Simulation summary

- orthorhombic ordered Zn0.25Hg0.75Te (space group Amm2): Stillinger-Weber (force field) (remark: without LO-TO splitting) ω_max(Γ) 254 cm⁻¹
- monoclinic In2Ga2TeS5 (space group Cm): r2SCAN+D3(BJ) mean nearest-neighbour (NN) separation for sulfur 2.289 Å, mean nearest-neighbour (NN) separation for tellurium 2.574 Å
- tetragonal KNaMg2P2 (space group P4mm): GGA-PBEsol calculated band gap 1.45 eV
- rhombohedral In5P2AsSb2 (space group R3m): HSE volume 29.8 Å³ per atom
- tetragonal SrPdRhGe2 (space group I-4m2): LAK formation energy from the elements -0.68 eV atom⁻¹
- Cu3Rh4Ge2 (space group P-3m1): r²SCAN mean density of states in a window of roughly ±0.2 eV centred on E_F 0.677 states/eV per atom
- hexagonal Ni3Sn (space group P63/mmc): LDA mean density of states in a window of roughly ±0.4 eV centred on E_F 0.780 states/eV per atom
- rhombohedral Sn3CSi (space group R3m): r2SCAN+SOC (remark: doubtful: it includes the strain energy of another functional's geometry) formation energy from the elements 0.58 eV atom⁻¹